With DFT (PBE), we obtain for the (010) surface of HfTiSi2 (space group Pmc21) (15.4 Å film) a density of states within about 0.2 eV of the Fermi level of 0.627 states/eV per atom.

Calculations on chalcopyrite AgGaS2 (space group I-42d) with DFT (PBEsol) yield a lattice constant a of 5.668 Å. When it is measured, a = 5.75 Å (chalcopyrite, 300 K).

Calculations on the (100) surface of HfNi2GaAs (space group I4mm) (5.7 Å film) with DFT (PBEsol) yield a work function of 4.45 eV.

With DFT-LDA, we obtain for Nb3Co3Ni5 (space group Cm, No. 8) a density of states within about 0.4 eV of the Fermi level of 0.965 states/eV per atom and a largest spin moment on one atom of 0.000 μB.